Computed values

1. polar orthorhombic Pca21 phase of Hf$_{0.5}$Zr$_{0.5}$O$_2$ with selenium on 6.25% of the anion sites, relaxed lattice parameters and positions (zero stress), one Hf$_{16}$Zr$_{16}$O$_{60}$Se$_4$ SQS, no configurational averaging: r2SCAN+rVV10 (remark: not checked against measurements) cell length a 5.308 angstrom, unit-cell edge b 5.163 angstrom, cell parameter c 5.106 angstrom
2. amorphous Ga-Zn-O with Ga:Zn = 1:5, O atom (neighbours Zn at 1.98 Å (which has 4 O), Zn at 2.00 Å (4 O), Zn at 2.03 Å (4 O), Zn at 2.04 Å (4 O)), quenched structure 4, no defects, broadening of 1 eV, energy axis shifted so the ZnO peak matches experiment: LAK with a full core hole on r2SCAN geometries (remark: not checked against measurements; a learned potential made the glass) O K-edge σ$_{abs}$ at peak 1 of 4 1.34 Mb, O K-edge XAS peak cross-section (peak 2 of 4) 0.85 Mb, σ$_{peak}$ (O K-edge XAS, peak 3 of 4) 0.40 Mb, σ$_{peak}$ (O K-edge, peak 4 of 4) 0.40 Mb